First-principles data

According to r2SCAN, Si5Ta6 (space group Ibam) has a formation energy per atom of -0.52 eV atom⁻¹.